First-principles data

Calculations on Hf-CHA (silica framework with 0 Ge) with r2SCAN-D4 yield an E_bind(H2O) of 87.4 kJ/mol, an E_bind(CH3CN) of 109 kJ/mol, a calculated density of 1.79 g/cm^3 and a largest free sphere diameter of 3.5 angstrom.